Within PBEsol, Hf1 S8 Si1 Ti2 in Pmmm (periodic 1/1 multilayer) is found to have an avg. distance from Si to its 6 NNs of 2.345 angstrom.
A sheet of VTe2 was studied in PBE, where its CBM depth below vacuum equals 4.77 eV.
Within LDA, Ag2 In1 Te4 Y1 in I-4 (periodic 1/1 multilayer) (remark: doubtful) is found to have an orientationally averaged effective hole mass (harmonic average) of 0.614 mₑ.
Within PET-MAD-S 1.6 (machine-learned potential), GaAlSbAs in Cm (4 + 4 superlattice) is found to have a volume per atom of 25.9 Å^3/atom.